Computed values

When the neutral Si vacancy (V_Si) (site 1 of 5) in ordered Sn0.0625Si0.4375Ge0.5 in Pmm2 (32-atom cell) is calculated with hybrid DFT (HSE06), the computed electronic gap between occupied and empty levels is 0.000 eV, the net magnetic moment of the simulation cell (spin only) is 0.000 Bohr magnetons and the largest on-site spin moment is 0.000 Bohr magnetons. When a Sb-for-Ti substitution (Sb_Ti) in Rb2Cu2TiS4 (rubidium copper titanium sulfide) in P42/mcm (1 in 4) is calculated with PET-OMat-S (machine-learned potential), the energy of substitution is 5.30 eV. We ran rVV10 on a 2D sheet of Hf3TaS2Se6 in P2/m (1 layer) and found that its cleaving energy is 0.41 J/m2. When MnFeSi (manganese iron silicide) in P-62m is calculated with OFR2, the average DOS within approximately ±0.4 eV of the Fermi level is 0.696 states/eV per atom, the spin polarization P close to the Fermi level is -12.45 % and the largest on-site spin moment is 3.014 Bohr magnetons. When a (0 1 0)-oriented surface of SrAu2SnS4 (strontium gold tin sulfide) in I222 (19.0 Å film) is calculated with PET-OMat-S (machine-learned potential), the surface energy per unit area is 0.30 J/m2. When a (1 1 0)-oriented surface of K2NaCrF6 (potassium sodium chromium fluoride) in Fm-3m (8.8 Å film) is calculated with HISS, the valence band maximum below the vacuum level is 8.18 eV. We ran DFT (r2SCAN) on a (1 0 0)-oriented surface of Ti4N3 (titanium nitride) in I4/mmm (8.4 Å film) and found that its average DOS within approximately ±0.2 eV of the Fermi level is 0.612 states/eV per atom. When ordered ScAs0.25Sb0.75 in Cmmm is calculated with DFT (r2SCAN), the cell length a is 8.202 Å, the length of lattice vector b is 11.57 Å and the c is 4.076 Å.